DFT results

Within r2SCAN meta-GGA, the (010) surface of NaYGeO4 in Pnma (ending in half a plane of Na over O) is found to have an occupied surface-state level above the bulk VBM of 0.52 eV and a directionally averaged tensile surface stress of 0.2 N/m.
Mg replacing Hf complexed with Mg replacing Hf in ordered Hf0.5Zr0.5O2 in Pc (an ordered alloy) was studied in r2SCAN meta-GGA (remark: the host may rearrange around Mg_Hf–Mg_Hf(0)), where its metastable acceptor ionization energy (0/-) equals 0.63 eV.
A Ca vacancy defect in Ba2CaWO6 (barium calcium tungstate) in I4/m was studied in HSE06 hybrid DFT, where its (3+/2-) defect level above the top of the valence band equals 1.53 eV and its (3+/2-) defect level below the bottom of the conduction band equals 2.79 eV.
The (11-20) surface of MgZnSe2 in P3m1 (ending in MgZnSe2 over MgZnSe2, from the bulk band edges) was studied in HSE06 hybrid DFT, where its E_vac − E_CBM equals 3.7 eV.
Within HSE06 hybrid DFT, Ca_i migration in TiO2 (titanium dioxide) in P42/mnm (rutile, charge state +2) (remark: The test that the top is a first-order saddle didn't settle) is found to have a migration barrier Em in the [0 0 1] direction of 1.40 eV.
The (01-12) surface of rhombohedral CoZrF6 in R-3 (ending in half a plane of F over 2 F and CoZr, from the bulk band edges) was studied in HSE06 hybrid DFT, where its E_vac − E_CBM equals 3.5 eV.
Interstitial Ga in ordered In0.125Ga0.875N in Cm was studied in r2SCAN with HSE06 band edges, where its luminescence band width at 300 K for capture of a hole by the defect with charge +2 equals 0.51 eV.
Within r2SCAN+rVV10, a (100)-oriented surface of Sn2Zn2Sb3As in C2 (a half layer of Sb termination above ZnSn) is found to have a surface energy of 0.7 J/m².
A (010)-oriented surface of PtBa3S2 in Immm (PtBa3S2 termination above PtBa3S2, from the bulk band edges) was studied in HSE06 hybrid DFT, where its E_vac − E_CBM equals 1.9 eV.
Within r2SCAN meta-GGA, the (110) surface of Sc5NiPd4 in P4/mmm (ending in Sc5NiPd4 over Sc5NiPd4) is found to have a surface energy of 1.3 J/m².
A (0001)-oriented surface of Ir2CaP2 in P3221 (a half layer of CaIr termination above P) was studied in r2SCAN meta-GGA, where its calculated forbidden gap width at the crystal surface equals 0.00 eV.
A (001)-oriented surface of TiZrGe2Te2 in P4mm (Te termination above Zr) was studied in r2SCAN+rVV10, where its work function φ equals 4.8 eV.